Simulation summary

crystal & symmetry & case & theory & remark & electron effective mass [electron masses] & measured \\
\hline
Y4N2STeSe & P-1 & P-1 order with 80% unlike pairs & DFT-LDA & - & 0.61 & - \\
InNiF3 & Pm-3m & - & PBEsol+U & - & 0.78 & - \\
Hf2Ni2AlAs & I-42d & uniaxially strained by +2% along [001] & r2SCAN meta-GGA & doubtful & 0.54 & - \\
GaSe2 & P1 & uniaxially strained by +1.6% along [100] & DFT (PBEsol) & - & 0.15 & - \\
ZnAl2Se4 & R-3m & +1% biaxial strain in the (0001) plane & r2SCAN+D4 & doubtful & 0.19 & - \\
BaAl2SnO6 & R-3 & on the lattice of BaAl2PbO6 & r2SCAN meta-GGA & - & 0.44 & - \\
AsOF & P2_1 & (010) biaxial strain, ε = +0.5% & PBEsol+D3(BJ) & - & 1.12 & - \\
AgNbO3 & R-3 & - & revTPSS & - & 1.74 & - \\
Sr2CaGa2P4 & P1 & uniaxially strained by +0.5% along [100] & r2SCAN meta-GGA & - & 0.43 & - \\
C16H11N3 & P-1 & at 4 GPa & rVV10 & doubtful: the cell isn't fully relaxed & 3.57 & - \\
NaLiInGaS4 & P1 & - & r2SCAN meta-GGA & - & 0.37 & - \\
Ga2Si2Se7 & C2/m & - & rMGGAC & - & 0.42 & - \\
C6H9N3S2 & P2_1 & (001) biaxial strain, ε = -1.2% & HSE06+D3(BJ) & - & 2.41 & - \\
mercury(I) azide & P2_1/c & at p = 1 GPa & r2SCAN+D3(BJ) & - & 1.42 & - \\
KNaMnH6 & P4/nmm & - & DFT (PBEsol) & - & 1.99 & - \\
HgB2C8N8 & P-3m1 & at 1.5 GPa & r2SCAN+D3(BJ) & - & 1.14 & - \\
N-diniobium pentoxide & - & (100) biaxial strain, ε = -1.5% & r2SCAN+rVV10 & - & 0.70 & unstrained Nb2O5 (phase not stated): electron mass = 3 m_e (density-of-states) \\
POF & P21 & +1.2% uniaxial strain along [001] & rVV10 & - & 1.52 & - \\
Mo2S2SeTe & - & sheet & HSE12s & - & 0.49 & - \\
C4H10Se & P21 & - & HSE06+D3(BJ) & - & 1.05 & - \\
carbon diselenide & Pa-3 & at p = 1.5 GPa & DFT-LDA & - & 1.49 & - \\
Al4PBiSb2 & I-42m & - & DFT (PBEsol) & - & 0.12 & - \\
LiSeAsS & Cm & (100) biaxial strain, ε = +1% & SCAN & - & 0.13 & - \\
InAl4As4Sb & R3m & (0001) biaxial strain, ε = -0.5% & r2SCAN meta-GGA & - & 0.11 & - \\